Simulation summary

At the TPSS level, O₅SnW in Pm, #6 (remark: doubtful) shows an electron band mass of 0.47 mₑ.
According to GGA-PBE, B₂CoFe in Amm2, #38 has a ρ of 7.195 g/cc, a mean nearest-neighbor separation of 1.968 Å, a unit-cell edge length a of 3.004 Å, a b of 2.867 Å, a cell parameter along the c axis of 7.310 Å and an average of the 7 shortest interatomic distances from the Co site of 2.120 Å.
At the GGA-PBEsol level, LiScAs2O7 in C2 (+2.4% uniaxial strain along [100]) shows a hole effective mass mh* harmonically averaged over directions of 3.402 mₑ, an E(ε) − E(0) of 1.861 meV atom⁻¹ and a uniaxial stress (+ tensile, − compressive) of 2.165 GPa.
According to SevenNet-0 (machine-learned potential), GaO₃Sc in R3m, #160 has a V/N of 11.9 Å³/atom.
According to HSE06+D3(BJ), BiGaSe₂Te in Cm, #8 has a theoretical direct gap Eg,dir of 1.215 eV.
According to r2SCAN+D3(BJ), AlInN₂ in P3m1, #156 (+0.5% biaxial strain in the (0001) plane) has a minimum optical phonon frequency ω_min at the Γ point (imaginary modes negative) of 151.7 cm-1, an average ε∞ of 5.580 and an isotropically averaged refractive index n(λ → ∞) of 2.362.
According to GGA-PBE, AgLiNbZr in Pmm2, #25 (+2% biaxial strain in the (100) plane) (remark: doubtful) has an E(ε) − E(0) of 6.317 meV atom⁻¹.
At the GGA-PBEsol level, Au₂CoNiSn₄ in P2/m, #10 shows a theoretical E_gap of 0.00 eV.